Computed values

crystal; symmetry; case; method; remark; result
Y3Pd2Al7; R-3m; -; DFT-r2SCAN; -; density of states within about 0.4 eV of the Fermi level 0.447 states/eV per atom
(010)-oriented OsBiSe surface; P2_1/c, No. 14; film thickness 16.0 Å; WC; -; ionization potential 4.5 eV
Ca3Zn; Cmcm, No. 63; Va(Ca)^{×} (6-fold site), Ca-rich limit, 24-atom supercell; PET-OMat-S (machine-learned potential); -; defect formation energy 1.2 eV
ZrSe2Br2; P-1, No. 2; -; TASK; -; "calculated widest gap near the Fermi level 1.900 eV; calculated gap between filled and empty levels 1.900 eV"
La3InO3; C2/m, No. 12; -; r²SCAN+D3(BJ)-ATM; doubtful; density of states within about 0.4 eV of the Fermi level 0.261 states/eV per atom
TlCdSbBr6; P312; -; DFT-PBEsol; -; bulk modulus 16 GPa
(001)-oriented Ir2Rh surface; I4/mmm, No. 139; film thickness 11.4 Å; PBEsol+DMFT; -; "largest lasting moment of a d shell in the paramagnet 0.100 μB; largest instantaneous moment of a d shell 1.297 μB; mass enhancement of the quasiparticles 1.058"
Zr3Ir2RhAl3; P-62m; (10-10) surface, 6.1 Å film; HLE17; -; work function 3.9 eV